hybrid DFT (HSE06) gives triclinic Zn3CdSSe2Te (space group #1) (+1.6% [001] uniaxial strain) a calculated direct gap E_g,dir of 1.957 eV.